DFT (PBE) gives monoclinic ordered Mo0.5W0.5O3 (space group P2_1/m, no. 11) (SL with (m, n) = (2, 2)) a GH of 72.01 GPa and a VRH-averaged elastic modulus E of 176.2 GPa.
PET-OMAD-S (machine-learned potential) gives orthorhombic ordered In0.5Ga0.5P0.5As0.5 (space group Pmm2, no. 25) (SL with (m, n) = (3, 3)) a GH of 32.62 GPa, a VRH-averaged elastic modulus E of 83.70 GPa, a ν_VRH of 0.283, a Vickers hardness predicted by an empirical model of 4.926 GPa, a polycrystalline P-wave velocity of 4.631 km/s and a shear sound speed (polycrystalline) of 2.548 km/s.
Stillinger-Weber (force field) gives monoclinic Cd2Hg2S3Se3Zn2 (space group Pc, no. 7) (SL with (m, n) = (2, 2)) a GH of 29.21 GPa and a VRH-averaged elastic modulus E of 76.26 GPa.
PBE+D3(BJ) gives Mo2S2TeSe (space group R3m) (2 + 2 superlattice) a GH of 41.69 GPa, a VRH-averaged elastic modulus E of 101.5 GPa, an elastic stiffness constant C11 of 194.7 GPa, an elastic stiffness constant C12 of 46.29 GPa, an elastic stiffness constant C13 of 18.57 GPa and an elastic stiffness constant C33 of 64.92 GPa.
PET-OMAD-S+D3(BJ) (machine-learned potential) predicts that HfSnCl8 (space group P2) (1 + 1 superlattice) has a GH of 7.87 GPa, a VRH-averaged elastic modulus E of 19.72 GPa, a highest Γ-point phonon frequency of the simulation cell of 382.3 cm^-1 and a ν_VRH of 0.253.
EAM (force field) predicts that orthorhombic Fe2NiPt (space group Pmmm, no. 47) has a GH of 42.87 GPa, a VRH-averaged elastic modulus E of 118.5 GPa and a highest Γ-point phonon frequency of the simulation cell of 279.8 cm^-1.
PET-OMat-S (machine-learned potential) gives tetragonal ordered InP0.5Sb0.25As0.25 (space group P-4m2, no. 115) (SL with (m, n) = (1, 1)) a GH of 24.71 GPa, a VRH-averaged elastic modulus E of 63.20 GPa, an elastic stiffness constant C11 of 85.25 GPa, an elastic stiffness constant C12 of 19.91 GPa, an elastic stiffness constant C13 of 37.36 GPa and an elastic stiffness constant C33 of 69.01 GPa.
DFT-LDA predicts that zinc-blende Si0.5Ge0.5 (SL with (m, n) = (1, 1)) has a GH of 59.20 GPa and a VRH-averaged elastic modulus E of 143.4 GPa.